HSE06 run on Lu3O4I (Cmcm, No. 63) finished: calculated minimum direct band gap = 5.58 eV
HSE06 run on strontium calcium bromide Sr2CaBr6 (R-3, No. 148) finished: calculated minimum direct band gap = 5.59 eV
HSE06 run on CsHoS2 (I4/mcm) (remark: 4f levels left out) finished: calculated minimum direct band gap = 3.53 eV
r2SCAN+U+rVV10 run on Fe2F5 (C2/c) finished: calculated minimum direct band gap = 1.48 eV
r2SCAN run on inverse spinel Mn2FeO4 (Imma, No. 74) finished: calculated minimum direct band gap = 0.29 eV
HSE06 run on potassium silver gold fluoride K2AgAuF8 (Fmmm, No. 69) finished: calculated minimum direct band gap = 3.37 eV
PBE run on behierite (TaBO4) finished: calculated minimum direct band gap = 3.53 eV
HSE06 run on sodium lutetium oxide NaLuO2 (I41/amd, No. 141) finished: calculated minimum direct band gap = 5.73 eV